{"compound": "atomic Ta coadsorbed with a pre-existing Cl adlayer (5.2 atoms nm⁻²) on Si-terminated TaSi₂(101̄2)", "system": "lateral cell area: 1.53 nm²", "method": "r2SCAN+rVV10//rev-vdW-DF2", "remark": "the same calculation in rev-vdW-DF2 missed its lab check on clean surfaces; the surface itself rearranges", "formation energy against Ta(s) [eV]": 1.65, "ΔE_ads relative to the clean surface (positive = weaker adsorption) [eV]": 0.78}
{"compound": "interstitial O₂ in amorphous InGaZnO_x (In:Ga:Zn = 1:4:1)", "system": "adjacent to a void, where the 0 charge state is a spin-triplet O₂ molecule with one O coordinated to no cation and the other to In at 2.50 Å, Fermi energy at the conduction band edge, with respect to gaseous O₂", "method": "DD-PBE0", "remark": "a learned potential made the glass; not checked against measurements, and a related check on crystals missed; without dispersion; one site in one model", "formation energy at charge 0 [eV]": 1.45, "formation energy at charge -1 [eV]": -0.05, "formation energy at charge -2 [eV]": -1.37}
{"compound": "Zn substituting for Hf near the a-HfO₂/a-In₃GaZn₂O₈ interface", "system": "interface 2, 0.9 Å into amorphous HfO₂, O coordination 8, Fermi energy at the top of the a-In₃GaZn₂O₈ valence band, referenced to hcp Zn and hcp Hf", "method": "HISS", "remark": "one site in one model; includes a wider rearrangement of the stack; not converged with the cell's size; a hybrid's energy for a metal is a doubtful reference; not checked against measurements", "formation energy of the defect with charge q = +2 [eV]": 6.84}
{"compound": "HCO on F-precovered Mo(321) (10.8 F/nm²)", "system": "lateral cell area: 1.11 nm²", "method": "optB88-vdW//rev-vdW-DF2", "remark": "the same calculation in rev-vdW-DF2 missed its lab check on clean surfaces; the layer rearranges into a higher form than its reference, and a lower one may exist", "formation energy taking CH₄(g), H₂O(g) and H₂(g) as reference states [eV]": 1.35, "ΔE_ads relative to the clean surface (positive = weaker adsorption) [eV]": 1.19}